| crystal | symmetry | method | total magnetic moment per atom [μB/atom] |
|---|---|---|---|
| Hf3Co | Cmcm | r²SCAN | 0.00 |